Formula  Space group  Case  Theory  Remark  Result
HfS2  P-3m1  decohesion between adjacent (10-10) planes, 1T, interplanar spacing at the cut 1.05 Å, S outermost on both halves  optB88-vdW on rescaled r2SCAN+rVV10 geometries  not checked against measurements; may depend on the slab's thickness  Griffith work of fracture after relaxation in a 1×1 in-plane cell (both fracture surfaces together) 1.628 J m-2
a-InZnO (In:Zn = 1:2)  -  H atom (of a hydroxyl; nearest O at 0.980 and 1.80 Å; its O has Zn at 1.99 Å (which has 4 O), In at 2.23 Å (6 O), In at 2.35 Å (5 O)) at interstitial H (charge -1; as a hydroxyl; nearest metals Zn at 2.2 Å, Zn at 2.2 Å, Zn at 2.6 Å, In at 2.7 Å and In at 2.9 Å)  LAK on r2SCAN geometries  such values missed their lab check, which had only other elements; a learned potential made the glass; it may ionize in a larger cell; metals trap two of the electrons, and in HSE06 such forms are almost never as stable as charge +1  ²H QCC (C_Q) 0.240 MHz; electric field gradient asymmetry parameter 0.09
reaction AlCpI* → AlI* + (Cp)* on Al-terminated Ni2Al3(10-11)  -  -  RPBE//rev-vdW-DF2  this method puts whole depositions too far uphill  reaction energy for separately adsorbed reactants and products -0.83 eV
GeTe  R3m  polar rhombohedral structure, in tension along [10-11], other stresses relaxed  PBEsol  -  true stress at 1% elongation 0.47 GPa; true stress at 2.5% elongation 1.10 GPa; true stress at 5% elongation 1.89 GPa; true stress at 7.5% elongation 2.48 GPa; true stress at 10% elongation 2.88 GPa; true stress at 12.5% elongation 3.14 GPa
Cu(111) (clean surface)  -  N atom (bonded to 2 C and Ti, and to Cu of the surface; one of 2 alike) of intact adsorbed Ti(NMe2)4, 0.67 nm⁻² coverage  r2SCAN ΔSCF on r2SCAN+rVV10 geometries  its lab check passed, but had no case like this  N 1s BE (vs. EF, one-point calibration to experiment) 398.40 eV
the reaction Cu(Me-amd)* → Cu* + Me-amd* on Al-terminated θ-CuAl2(001) precovered with 6.8 CH3 per nm²  -  1.46 nm² cell, Me-amd: N,N'-dimethylacetamidinate  r2SCAN+rVV10//rev-vdW-DF2  the same calculation in rev-vdW-DF2 missed its lab check on clean surfaces' barriers; the saddle has no imaginary mode on a rigid slab; the surface itself rearranges; the layer rearranges into a higher form than its reference, and a lower one may exist  ETS − E(gas-phase reactant) -3.87 eV
Zn diffusion along the symmetric tilt grain boundary of hcp Ru with boundary plane (11-22) and tilt axis [1-100]  -  -  PBEsol  the same calculation in r2SCAN missed its lab check  Em(Zn_Ru–V_Ru) along [1-100] 1.97 eV; Em(Zn_Ru–V_Ru) along [11-2-3] 1.45 eV
fluorinated alpha-Al2O3(0001), 15.3 F/nm²  -  ligand transfer F* + AlCl2(CH3) → Cl* + AlFCl(CH3), which hands Cl to a top Al atom (originally bonded to 3 O and 3 F), A = 1.37 nm² per surface cell  r2SCAN+rVV10  a surface atom is also pulled from its site; the product has a lower form  difference in zero-point vibrational energy between the separated products and the separated reactants -0.02 eV